Calculated properties

At the r2SCAN on HSE06 geometries level, the (Hf$_\text{Al}$–F$_\text{O}$) defect complex in α-Al$_2$O$_3$ (charge -1, spin 1/2, about C1 symmetry, nucleus: Al with 5 O at 1.89 to 2.05 Å, 3.05 Å from the atom with the most spin) (remark: the isotropic part lacks core polarization) shows an isotropic ²⁷Al HFCC of -114 MHz and a ²⁷Al anisotropic hyperfine constant b (A∥ = a + 2b) of -3.56 MHz. At the DD-PBE0 on HSE06 geometries level, the (H$_\text{i}$–Hf$_\text{Al}$) defect complex in wurtzite AlN (P6$_3$mc, #186) (charge -1, spin 1/2, about C1 symmetry, nucleus: Al with 4 N at 1.87 to 1.90 Å, 5.25 Å from the atom with the most spin) (remark: rough, as it's sensitive to the k-mesh; the isotropic part lacks core polarization) shows an isotropic ²⁷Al HFCC of 32.1 MHz and a ²⁷Al anisotropic hyperfine constant b (A∥ = a + 2b) of 1.20 MHz.